Computed values

r2SCAN+rVV10 predicts that HfPtTe4 (C2/m) (remark: doubtful: it includes the strain energy of another functional's geometry) has an excess enthalpy over a mechanical mixture of P3̄m1 PtTe₂ and P3̄m1 HfTe₂ of 129.2 meV atom⁻¹.